formula & symmetry & system & functional & remark & result \\
\hline
reaction Ru(cyclo[C(C(CH3)2)CHCHC(CH3)CHCH])* → Ru* + cyclo[C(C(CH3)2)CHCHC(CH3)CHCH]* on Ru(10-11) & - & - & harmonic transition-state theory on optB88-vdW//rev-vdW-DF2 & the same calculation in rev-vdW-DF2 missed its lab check on barriers; an adsorbate's ring lies on the surface, and has nearly left its metal & log₁₀ of the forward rate constant k_f (s⁻¹) at 200 °C -0.6; log₁₀ of the forward rate constant k_f (s⁻¹) at 300 °C 1.6; log₁₀ of the forward rate constant k_f (s⁻¹) at 400 °C 3.2 \\
fivefold-coordinated site on ScF3(100) & - & reaction Sc(CH3COO)2* + F* + CH3COOH(g) → Sc(CH3COO)3* + HF(g) at a top Sc atom (originally bonded to 5 F), 1.62 nm² cell & ωB97M-V//r²SCAN+rVV10 & not checked against measurements; a state may be metastable; includes a rearrangement of the surface & reaction energy of ligand uptake 0.13 eV \\
a rearranged form of hydroxylated tetragonal SrTiO3(001), SrO-ended, with OH that bridge two Sr and lattice OH, after replacing 3.3 OH per nm² by Cl & - & 1.21 nm² cell & RPBE//r²SCAN+rVV10 & - & vacuum potential energy step change from the unmodified surface, relative to the deep-slab potential 2.56 eV \\
hafnon (hafnium silicate) & - & substitutional fluorine impurity at the oxygen site paired with a substitutional lanthanum impurity at the hafnium site (FO–LaHf), in its lowest form at each charge & HSE06 & the supercell may bias an open shell's anisotropy; not checked against measurements & ΔE_f (q = +1, E_F = E_VBM) at a hydrostatic volume change ΔV/V_0 = -1.5% 400 meV; ΔE_f (q = +1, E_F = E_VBM) at a hydrostatic volume change ΔV/V_0 = +1.5% -393 meV; ΔE_form (-2% biaxial strain, (001) plane, q = +1, E_F at VBM) 601 meV; ΔE_form (+2% biaxial strain, (001) plane, q = +1, E_F at VBM) -528 meV; strain-induced shift in formation energy for the lowest-energy defect orientation, uniaxial stress along [100], -1% strain, q = +1, E_F = E_VBM 111 meV; strain-induced shift in formation energy for the lowest-energy defect orientation, uniaxial stress along [100], +1% strain, q = +1, E_F = E_VBM -161 meV \\
second intermediate in the aqueous cleavage of the Si-N bond of Si(OSiH3)2(NH2)-NHSiH3 (a cluster model of silicon oxynitride) by HO2⁻ (keeping its O-O bond) & - & 3 further explicit waters, etchant at 1 mol/L, associative path; at this point: adduct & ωB97M-V/SMD//B3LYP-D4 & - & Wiberg bond index of the Si–N bond to the leaving group 0.41; intrinsic atomic orbital (IAO) charge on the Si center 1.77 e; q_IAO(leaving N) -0.97 e \\
α-alumina & R-3c, rhombohedral & substitutional magnesium impurity at the aluminum site paired with a substitutional nitrogen impurity at the oxygen site (MgAl–NO), charge 0, spin 1, about C1 symmetry, nucleus: Al with 5 O at 1.83 to 1.96 Å and 1 N at 1.93 Å, 1.93 Å from the atom with the most spin & r²SCAN on HSE06 geometries & - & ²⁷Al C_Q -3.74 MHz; net spin within the atom's Voronoi cell -0.001 electrons \\
α-cristobalite SiO2(101) with 4.9 single silanols per nm² & - & reaction O-Sb(OEt)2* + Sb(SiMe3)3 → O-Sb(OEt)(Sb(SiMe3)2)* + SiMe3(OEt) (ligand swap with a co-reactant; following O-H* + Sb(OEt)3 → O-Sb(OEt)2* + EtOH; the grafted Sb is bonded to one O of the surface), 1.63 nm² cell & r²SCAN+rVV10 & - & new Sb-Sb bond length in the product 2.82 Å \\
CH3OH* dissociating to CH3* + OH* on Ir(211) carrying 1.6 preadsorbed (EtCp) per square nanometre & - & 1.82 nm² cell & RPBE//rev-vdW-DF2 & - & activation energy from the adsorbed reactant 1.59 eV; reverse barrier height, E_b,rev, from products at infinite separation on the surface 2.63 eV; transition-state energy relative to the gas-phase reactant 1.52 eV \\
amorphous multicomponent oxide with In, Ga and Zn cations in a mole ratio of 2:3:1 & - & Ga atom (bonded to 5 O; 2.50 Å from the defect) at an O vacancy with one H 6.0 Å away (charge -1; as H on metal; the missing O was bonded to 1 In and 2 Ga; the metals nearest to the vacant site are In at 2.0 Å, Zn at 2.3 Å, Ga at 2.5 Å, Ga at 3.0 Å and In at 3.1 Å) & HSE06 on r²SCAN geometries & such values missed their lab check; a learned potential made the glass; it may ionize in a larger cell; metals trap two of the electrons, and in HSE06 such forms are almost never as stable as charge +1 & ⁷¹Ga NMR quadrupolar coupling parameter C_Q 15.0 MHz \\
an α-In2Se3-type monolayer of Al2Se2Te (Se-Al-Se-Al-Te from the bottom) & - & the polar form is the one with its fourfold metal below, in the reversed form with its fourfold metal above, on the polar form's lattice & HSE06 on r²SCAN+rVV10 geometries & not checked against measurements & VBM energy at 0.29 of the Γ→M path referenced to the vacuum level above -5.347 eV; conduction band edge at M with respect to the vacuum level above the slab -2.622 eV \\
H_i in a-In-Hf-O (In:Hf = 5:1) & - & 155-atom sample no. 4 & r²SCAN + transition-state theory & a learned potential made the glass; not checked against measurements & ratio of proton to deuteron diffusion coefficients at 100 °C 2.8; ratio of proton to deuteron diffusion coefficients at 200 °C 2.1; ratio of proton to deuteron diffusion coefficients at 300 °C 1.7; ratio of proton to deuteron diffusion coefficients at 400 °C 1.6 \\
Ge–Ge bond oxidation in GeH(GeH3)(OH)-GeH3 (a germanium cluster model) by H2SO5 in aqueous solution & - & 3 further explicit waters, etchant at 1 mol/L, its parts already together, multistep oxidation & ωB97M-V/SMD//B3LYP-D4 & this method missed its lab check & electronic energy of the reactant complex relative to the isolated reactants -47.7 kJ mol⁻¹; electronic energy ΔE of the first intermediate (an adduct) with the separated reactants as zero -38.1 kJ mol⁻¹; TS2 electronic energy (H transfer, vs. free reactants) -29.0 kJ mol⁻¹; ΔE_elec of INT2 (adduct) vs. separated reactants -29.7 kJ mol⁻¹; product complex (PC) electronic energy relative to infinitely separated reactants -445.8 kJ mol⁻¹ \\
the reaction Ru(EtCp)2* → Ru(cyclo[C(CHCH3)CHCHCHCH])(EtCp)* + H* on Al-terminated RuAl(100) precovered with 22.3 Ru per nm² & - & 1.61 nm² cell & rev-vdW-DF2 & this method missed its lab check on clean surfaces' barriers; the search may have missed a lower arrangement of the layer; it binds differently on the clean surface & ΔE_a,app (covered − clean), with gas-phase reference states -5.68 eV \\
perovskite BaTiO3:Zn,Ta (1 Zn_Ti + 2 Ta_Ti per 8 f.u.) & - & lowest arrangement found, stress-free, space group Cm, pseudocubic axes a ≤ b ≤ c, single domain at 0 K and fixed strain & PBEsol & the same calculation in r2SCAN+rVV10 missed its lab check; the cell is polar, so this may be a frozen ferroelectric's response & avg. static dielectric constant κ 68.6; a-axis static dielectric constant 76.0; ε_b(0) 64.9; zero-frequency relative permittivity for E ∥ c 64.9 \\
amorphous multicomponent oxide with In, Ga and Zn cations in a mole ratio of 2:1:1 & - & O atom (bonded to 2 In and 2 Zn; 3.19 Å from the defect) at interstitial H (charge +1; as a hydroxyl; nearest metals Zn at 2.5 Å, In at 2.5 Å, Ga at 2.7 Å, In at 2.7 Å and In at 2.9 Å) & r2SCAN & not checked against measurements; a learned potential made the glass; includes a lasting rearrangement of the glass; without the cell's charged background, about 0.2 eV higher per unit of positive charge; with the core hole its sign may differ & initial-state contribution to the O 1s binding energy shift from the average over O atoms in the defect-free film -0.34 eV; initial-state ΔBE(O 1s) vs. the same atom without the defect 0.12 eV \\
atomic Cl adsorbed on Ru/Si-terminated CsCl-type RuSi(110) precovered with 6.2 P per nm² & - & 0.97 nm² cell & rev-vdW-DF2 & this method missed its lab check on clean surfaces; the surface itself rearranges & adsorption energy ΔE_ads (exothermic negative) -2.98 eV; shift in adsorption energy vs. the clean surface (positive if weaker) 0.06 eV \\